First-principles data

ScAlO3 (scandium aluminate) (space group Pm-3m) was studied in PBEsol (remark: without LO-TO splitting), where its highest-frequency Γ mode without LO–TO splitting equals 873 1/cm.
Within PET-OMat-S (machine-learned potential), CaMgGe (space group P4/nmm) (remark: without LO-TO splitting) is found to have a highest-frequency Γ mode without LO–TO splitting of 270 1/cm.
Ga2AlSbTe3 (space group Cm) (constrained to the Ga2AlAsTe3 lattice) was studied in PET-OMAD-S (machine-learned potential) (remark: without LO-TO splitting), where its highest-frequency Γ mode without LO–TO splitting equals 373 1/cm.
Fr2ZnF5 (space group P4/mmm) (-1% uniaxial strain along [110]) was studied in PBEsol (remark: without LO-TO splitting), where its highest-frequency Γ mode without LO–TO splitting equals 456 1/cm.
GaAl2As2Sb (space group Imm2) (+2.4% (010) biaxial strain) was studied in r2SCAN (remark: without LO-TO splitting), where its highest-frequency Γ mode without LO–TO splitting equals 340 1/cm.
Hf6ZnAg5 (space group Cmm2) was studied in PET-OMat-S (machine-learned potential) (remark: without LO-TO splitting), where its highest-frequency Γ mode without LO–TO splitting equals 164 1/cm.
Within PBEsol, ScPdCu (space group Cmcm) (remark: without LO-TO splitting) is found to have a highest-frequency Γ mode without LO–TO splitting of 246 1/cm.
Ca2PtSe (space group P4/mmm) was studied in PBEsol (remark: without LO-TO splitting), where its highest-frequency Γ mode without LO–TO splitting equals 206 1/cm.
Within PET-OMat-S (machine-learned potential), HfCuGa5 (space group P4/mmm) (remark: without LO-TO splitting) is found to have a highest-frequency Γ mode without LO–TO splitting of 218 1/cm.
hexagonal Sc3In was studied in PBEsol (remark: without LO-TO splitting), where its highest-frequency Γ mode without LO–TO splitting equals 248 1/cm.
Within PBEsol, BaAg2Si2 (space group I4/mmm) (+1% biaxial strain in the (110) plane) (remark: without LO-TO splitting) is found to have a highest-frequency Γ mode without LO–TO splitting of 333 1/cm.
Within rVV10, ordered HfS1.5Se0.5 (space group Pm) (-2.25% (100) biaxial strain) (remark: without LO-TO splitting) is found to have a highest-frequency Γ mode without LO–TO splitting of 321 1/cm.